Computed values

Calculations on cubic PdCsCl3 (#221) with HSE06 yield a calculated direct band gap of 2.16 eV.
With r2SCAN+U, we obtain for monoclinic VTiCa2O6 (#14) (remark: the magnetic order is undecided) a largest atom-resolved magnetic moment of 0.79 μ_B, a volume magnetization μ0M of 0.00 T and a FM stabilisation energy against the most favourable competing order of -1 meV per magnetic atom.